Calculated properties

β-Si3N4(0001) with 6.0 Si-H and 6.0 NH per nm², reaction Si-H* + HfCl4 → Si-Cl* + HfHCl3, 1.50 nm² cell, gas at 10 Pa
functional: transition-state theory on rev-vdW-DF2//r2SCAN+rVV10
remark: this method missed its lab check on sticking probabilities
log10(r_net / s⁻¹) per site at 150 °C, competing reactions neglected: -14.0
log10(r_net / s⁻¹) per site at 250 °C, competing reactions neglected: -11.5
log10(r_net / s⁻¹) per site at 350 °C, competing reactions neglected: -9.9
log10(r_net / s⁻¹) per site at 450 °C, competing reactions neglected: -8.6

amorphous SiO2 surface with a Si-CH3 density of 4.1 nm⁻², reaction HfCp(NMe2)3 → Hf(C5H5)(NMe2)2* + NMe2* (opening one of the surface's Si-O bonds; HfCp(NMe2)3 = (cyclopentadienyl)tris(dimethylamido)hafnium), 1.45 nm² cell, gas at 10 Pa
functional: transition-state theory on rev-vdW-DF2//r2SCAN+rVV10
remark: this method missed its lab check on sticking probabilities; an unconfirmed saddle; may include the release of crowding strain; one patch of a glass that a learned potential made; the product can fall back, so it assumes a further step that takes 1 s; the slab may have a lower form; with estimated vibrations
log10(r_net / s⁻¹) per site at 150 °C, competing reactions neglected: -14.7
log10(r_net / s⁻¹) per site at 250 °C, competing reactions neglected: -15.0
log10(r_net / s⁻¹) per site at 350 °C, competing reactions neglected: -15.1
log10(r_net / s⁻¹) per site at 450 °C, competing reactions neglected: -15.2